First-principles data

* Sn-doped GaAs (F-43m, 6.25% of As sites substituted, 1.4×10²¹ cm⁻³), periodic array of neutral dopants, at the undoped r2SCAN lattice, no spin-orbit coupling: LAK on r2SCAN geometries (remark: not checked against measurements) Bloch spectral weight of the unfolded band at the Fermi level EF 57 %, tin admixture in the band at the Fermi energy 20 %, percentage contribution of the replaced atom to the undoped band at the Fermi level 4.4 %
* Cl-doped CdTe (F-43m, 9.0×10²⁰ cm⁻³, 6.25% of Te sites substituted), periodic array of neutral dopants, at the undoped r2SCAN+rVV10 lattice, no spin-orbit coupling: LAK on r2SCAN geometries (remark: not checked against measurements) Bloch spectral weight of the unfolded band at the Fermi level EF 58 %, chlorine admixture in the band at the Fermi energy 4.6 %, percentage contribution of the replaced atom to the undoped band at the Fermi level 2.8 %
* 2H-MoTe₂ (P63/mmc) with 6.25% of the Te atoms replaced by Sb (1.6×10²¹ cm⁻³), bulk layered crystal, periodic array of neutral dopants, at the undoped r2SCAN+rVV10 lattice, no spin-orbit coupling: TASK on r2SCAN+rVV10 geometries (remark: not checked against measurements; the band is ill-defined at some k-points) Bloch spectral weight of the unfolded band at the Fermi level EF 56 %, antimony admixture in the band at the Fermi energy 7.8 %, percentage contribution of the replaced atom to the undoped band at the Fermi level 1.2 %